Computed values

Compound	Space group	System	Theory	Remark	Result
Li3UO4	I4/mmm	+1% uniaxial strain along [100]	HSE06	-	calculated VBM–CBM gap 3.45 eV
BaSiP2O8	C2/m	at 3 GPa	PBEsol	without LO-TO splitting	highest-frequency Γ mode without LO–TO splitting 1197 cm⁻¹
Ti2SnC	R3m	-	r2SCAN	-	volume per atom 14.9 A^3/atom
Cs3LiMoWO8	P3m1	-	HSE06+BSE	-	lowest direct exciton binding energy 2.617 eV; lowest bright exciton energy 4.254 eV; n(589 nm) with excitonic effects 1.760
AuCuGa2O4	P-6m2	-	PBEsol	-	calculated lowest direct bandgap 1.369 eV
CdHg2Se2Te	Cmc2_1	-	SOGGA11-X	-	calculated lowest direct bandgap 2.070 eV
Sc2S	P4/nmm	+1.5% biaxial strain in the (100) plane, other dimensions held	r2SCAN	-	density of states within about 0.2 eV of the Fermi energy 0.743 states/eV per atom; E(ε) − E(0) 4.923 meV/atom; mean in-plane stress σ∥ (positive = tensile) 2.417 GPa
CdAlSbSe	R3m	-	PET-OMAD-S (machine-learned potential)	-	bulk modulus K 50 GPa
ZrTiCSe	R3m	-	r2SCAN	-	formation energy -1.29 eV/atom
InAu2ZnAl	P3m1	-	r2SCAN	-	formation energy -0.25 eV/atom
GeSi7	R3m	-	PBEsol	-	calculated VBM–CBM gap 0.42 eV
Ba2AlTaO6	Fm-3m	-	optB88-vdW	doubtful: it includes the strain energy of another functional's geometry	formation energy -3.39 eV/atom
Ga3BN4	P-43m	-	r2SCAN	-	speed of sound (longitudinal, polycrystalline) 8.553 km s⁻¹; aggregate shear-wave velocity VS 5.019 km s⁻¹; ΘD (elastic) 773.3 K
MnPtNi4	Cmmm	-1.5% uniaxial strain along [100]	r²SCAN+rVV10	-	total magnetic moment per atom 1.16 Bohr magnetons per atom
ScCoIr2B2	Cccm	-	HSE06	-	bulk modulus K 266 GPa
half-Heusler VNiSb	-	at 2.5 GPa	MACE-MPA-0 (machine-learned potential)	-	lowest ω_opt(Γ) (< 0 if imaginary) 151.5 cm⁻¹